{"formula": "hexagonal chromium diarsenide (CrAs2)", "sg": "P-6m2, No. 187", "xc": "HSE06 hybrid DFT", "remark": "without LO-TO splitting", "highest zone-center phonon [cm-1]": 373}
{"formula": "trigonal Cd2Hg4STe5", "sg": "P3m1, No. 156", "xc": "r2SCAN meta-GGA", "remark": "without LO-TO splitting", "highest zone-center phonon [cm-1]": 262}
{"formula": "orthorhombic CuBiZrS4", "sg": "Imma, No. 74", "case": "pressurized to 0.5 GPa", "xc": "SevenNet-0 (machine-learned potential)", "remark": "without LO-TO splitting", "highest zone-center phonon [cm-1]": 320}
{"formula": "tetragonal NbWV2Ge2", "sg": "P4mm, No. 99", "xc": "GGA-PBEsol", "remark": "without LO-TO splitting", "highest zone-center phonon [cm-1]": 325}
{"formula": "hexagonal NaGeSb", "sg": "P63mc, No. 186", "xc": "r2SCAN meta-GGA", "remark": "without LO-TO splitting", "highest zone-center phonon [cm-1]": 226}
{"formula": "orthorhombic Hg3Se2Te", "sg": "Imm2, No. 44", "xc": "PET-MAD-S 1.6 (machine-learned potential)", "remark": "without LO-TO splitting", "highest zone-center phonon [cm-1]": 167}
{"formula": "orthorhombic ZnCd3Se2Te2", "sg": "Amm2, No. 38", "xc": "PET-MAD-S 1.6 (machine-learned potential)", "remark": "without LO-TO splitting", "highest zone-center phonon [cm-1]": 178}
{"formula": "Ti3Mo2Pt", "sg": "P4/mmm", "case": "at 2 GPa", "xc": "r2SCAN meta-GGA", "remark": "without LO-TO splitting", "highest zone-center phonon [cm-1]": 304}